r²SCAN+rVV10 run on orthorhombic VWIrNi (space group No. 47) finished: volume per atom = 13 Å^3/atom
PBEsol run on Ti3Rh (space group Pm-3n) finished: volume per atom = 15 Å^3/atom
r2SCAN run on rhombohedral VRuCoSi3 (space group No. 160), at a pressure of 12 GPa finished: volume per atom = 13 Å^3/atom
PBEsol run on rhombohedral Y2GeSe (space group No. 166) finished: volume per atom = 24 Å^3/atom